Calculated properties

ordered Mg0.5Hg0.5I2 in P21/m / PBEsol+D3(BJ) / hole eff. mass (directional harmonic avg.): 0.682 m_e